Simulation summary

Within HSE06 on r2SCAN geometries, an In atom (with a share of the trapped electrons; neighbours O at 2.07 and 2.21 Å; nearest metal Ga at 2.78 Å; 3.59 Å from the defect) at interstitial H (charge -1; as a hydroxyl; nearest metals In at 2.6 Å, Ga at 2.6 Å, Ga at 3.1 Å, In at 3.3 Å and Ga at 3.4 Å) in amorphous InGaZnO4 of low density (5.53 g/cm³) (remark: such values missed their lab check, which had only other elements; a learned potential made the glass; metals trap two of the electrons, and in HSE06 such forms are almost never as stable as charge +1) is found to have a QCC C_Q for In-115 of -598 MHz and an electric field gradient asymmetry parameter of 0.82.